Calculated properties

r2SCAN run on InGaZnO4 [No. 160], cleavage on the (0001) plane, cation-ordered R3m, cut at an interlayer spacing of 1.96 Å, O termination opposite Ga plus O termination (remark: on a k-mesh that may miss the band edges) finished: calculated band-gap energy at an unrelaxed cleavage opening of 0.15 Å = 1.36 eV, calculated band-gap energy at an unrelaxed cleavage opening of 0.3 Å = 0.93 eV, calculated band-gap energy at an unrelaxed cleavage opening of 0.45 Å = 0.49 eV, calculated band-gap energy at an unrelaxed cleavage opening of 0.5 Å = 0.34 eV, calculated band-gap energy at an unrelaxed cleavage opening of 0.6 Å = 0.11 eV, calculated band-gap energy at an unrelaxed cleavage opening of 0.8 Å = 0.00 eV